Computed values

## SrMnN2 (P4/nmm)
r²SCAN results
mass density: 5.31 g/cm^3
cohesive energy: 4.41 eV per atom
density of states at the Fermi level: 0.208 per eV per atom

## AlTa3N6 (I41/amd)
r²SCAN results
enthalpy of formation: -1.2 eV per atom

## Ti4GaB6 (Cmmm)
GGA-PBEsol results
V/N: 10 Å^3/atom

## LaMoN₃(101̄0) surface (P31c, No. 159)
r²SCAN results
surface formation energy: 1.1 J/m^2

## O₉Sr₂V₅ (P4/mmm, No. 123)
r²SCAN results
shear modulus: 114 GPa
E: 285 GPa

## AlGa₂InO₆ (P2₁/m, No. 11)
r²SCAN results
mass density: 5.64 g/cm^3
decomposition energy ΔEd (compound minus competing phases): 29 meV per atom

## Cr₄O₂₀Si₃Ti₅ (P1, No. 1)
r²SCAN+U results
enthalpy of formation: -2.9 eV per atom

## CoFePt₂ (P4/mmm, No. 123)
r²SCAN results
bulk modulus B0: 223 GPa

## SiSnTi (P2₁/m, No. 11)
r²SCAN results
enthalpy of formation: -0.5 eV per atom

## O₇Tc₂W (I4̄m2, No. 119)
SCAN results
enthalpy of formation: -1.7 eV per atom

## cubic IrNiO₆Sr₂
r²SCAN+U results
largest site-resolved magnetic moment: 1.73 μB
μ_0M_s: 0.00 T
energy of the lowest non-ferromagnetic order relative to the ferromagnetic state: -6 meV per magnetic atom

## CrCuO₄Ti (P2₁/m, No. 11)
r²SCAN+U results
net magnetization: 0.0 μB/atom

## GaP3N6 (P43212)
r²SCAN+rVV10 results
enthalpy of formation: -0.6 eV per atom

## Cu₂P₂Pt (Pc, No. 7)
r²SCAN+rVV10 results
net magnetization: 0.0 μB/atom

## BNiTa (Cmcm, No. 63)
r²SCAN results
enthalpy of formation: -0.6 eV per atom

## strontium tetraborate (SrB₄O₇) (Pmn2₁, No. 31)
G₀W₀@r²SCAN, before the exciton results
calculated QP gap Eg (G₀W₀, no e–h interaction): 10.81 eV

## Mn2CoZn (Fm-3m)
r²SCAN results
enthalpy of formation: -0.1 eV per atom

## trigonal strontium digermanide
r²SCAN+rVV10 results
mass density: 5.16 g/cm^3
decomposition energy ΔEd (compound minus competing phases): -51 meV per atom
cohesive energy: 3.95 eV per atom
density of states at the Fermi level: 0.10 per eV per atom

## ordered In₀.₅Al₀.₅Se (I4̄2d, No. 122)
r²SCAN+rVV10 results
enthalpy of formation: -0.7 eV per atom

## Zr3OsB4 (Pmmm)
r²SCAN, Reuss's bound at 300 K results
bulk modulus (Reuss bound) at 300 K calculated with r²SCAN: 228.2 GPa

## Au₃F₄IrO (Cmmm, No. 65)
r²SCAN results
V/N: 19 Å^3/atom

## Mo₅Y (P4/mmm, No. 123)
PET-MAD, harmonic, on a structure that the potential relaxed and DFT didn't results
MLIP-predicted lowest ω_opt(Γ) (< 0 if imaginary): 6 cm⁻¹
ω_max(Γ) (MLIP, no LO-TO splitting): 237 cm⁻¹
lowest phonon frequency at cell-doubling wavevectors from a machine-learning potential (negative if imaginary): -25 cm⁻¹
wavenumber of the largest imaginary mode from a machine-learned force field (written as negative, 0 if absent): -25 cm⁻¹
phonon ω_max (MLIP): 237 cm⁻¹

## C₂CaO₆Sn (P2₁, No. 4)
r²SCAN results
net magnetization: 0.0 μB/atom

## CaHf2O5 (P21/c)
r²SCAN results
calculated Eg: 4.3 eV